DFT results

* amorphous InGaZnO4, Ga atom (with a share of the trapped electrons; neighbours O at 1.83, 1.86 and 1.87 Å; nearest metal In at 2.75 Å; 1.43 Å from the defect) at an O vacancy with one H 4.0 Å away (charge -1; as H on metal; the missing O was bonded to 1 In, 1 Ga and 1 Zn; the metals nearest to the vacant site are Ga at 1.4 Å, In at 1.7 Å, Zn at 2.2 Å, Zn at 3.3 Å and In at 3.5 Å): DFT-r2SCAN (remark: a learned potential made the glass; metals trap two of the electrons, and in HSE06 such forms are almost never as stable as charge +1) change in atomic-sphere s occupancy Δn_s (same atom, with the defect minus without) 0.06
* amorphous indium-zinc oxide (5:1 In:Zn), In atom (with a share of the trapped electrons; neighbours O at 2.04, 2.13, 2.16 and 2.38 Å; nearest metal In at 2.83 Å; 2.45 Å from the defect) at interstitial H (charge -1; as a hydroxyl; nearest metals In at 2.4 Å, Zn at 2.5 Å, In at 2.7 Å, In at 2.9 Å and In at 2.9 Å): DFT-r2SCAN (remark: a learned potential made the glass; it may ionize in a larger cell; metals trap two of the electrons, and in HSE06 such forms are almost never as stable as charge +1) change in atomic-sphere s occupancy Δn_s (same atom, with the defect minus without) 0.10